crystal; space group; case; functional; result; lab value
LaHBr2; P63/mmc; -; DFT-HSE06; calculated direct gap Eg^dir 4.90 eV; -
D023 Al3Hf; I4/mmm; -; DFT-r2SCAN; volume per atom 17 Å³ per atom; -
MnCo7; Fm-3m; -; DFT-r2SCAN; formation energy per atom 0.0 eV per atom; -
Sc2N; R-3m; -; r2SCAN+rVV10; formation energy per atom -1.5 eV per atom; -
HgMg4S5; R3m; (11-23) facet; r2SCAN+rVV10; surface energy 0.8 J/m^2; -
Y3Ge7; Cmmm; (151) facet; DFT-r2SCAN; electron work function 3.8 eV; -
ilmenite-type TiZnO3; -; -; DFT-r2SCAN; calculated Eg 3.5 eV; band gap = 3.06 eV
orthorhombic perovskite MgGeO3; -; -; DFT-r2SCAN; formation energy per atom -2.3 eV per atom; MgGeO3 (phase not stated): formation enthalpy = -1208.3 kJ/mol (298 K)
anatase TiO2; I41/amd; -; DFT-r2SCAN; r2SCAN high-frequency relative permittivity 6.01; electronic permittivity = 6.25 (anatase, single crystal, from square of refractive index)
Tb2O2Se; P-3m1; -; r2SCAN+rVV10, harmonic; "lowest wavenumber of the cell-doubling phonons calculated with r2SCAN (negative if imaginary) 63 cm-1; maximum Γ-point phonon frequency ω_max (r²SCAN, no non-analytic term correction) 468 cm-1; lowest optical phonon frequency ω_opt(Γ) in r2SCAN (< 0 if imaginary) 108 cm-1; r2SCAN phonon frequency averaged over all modes 253 cm-1; zero-point vibrational energy (ZPVE) from the r2SCAN meta-GGA 47.0 meV per atom; upper bound over lower bound of the lowest forbidden phonon frequency range (DFT-r2SCAN, 1 if there is none) 1.29"; -
Nb2Ba4O9; P-62m; -; DFT-r2SCAN; volume per atom 17 Å³ per atom; -
ZrP2Se6; R3; -; HSE06, with r2SCAN's spin-orbit correction; calculated photodiode band gap 2.22 eV; -